When HfZrTi2N4O2 [P1] is calculated with PBE (remark: doubtful), the reciprocal of the direction-averaged inverse hole effective mass is 1.668 m_0.
We ran r2SCAN+D3(BJ) on orthorhombic BiAgOCl$_{2}$ [#63] (remark: doubtful: differences from other cells or methods may come from unequal k-meshes, smearings or other settings) and found that its reciprocal of the direction-averaged inverse hole effective mass is 2.088 m_0.
When InGaBAl3P6 [Cm] is calculated with PBE, the reciprocal of the direction-averaged inverse hole effective mass is 0.333 m_0.
We ran r2SCAN on monoclinic ordered Sn$_{0.25}$Ge$_{0.25}$Si$_{0.5}$O$_{2}$ [#5] and found that its reciprocal of the direction-averaged inverse hole effective mass is 3.430 m_0, its highest Γ-point phonon frequency of the simulation cell is 1101 cm-1 and its mixing energy relative to SnSiO$_{4}$ and GeSiO$_{4}$ in the C2221 structure is 0.704 meV/atom.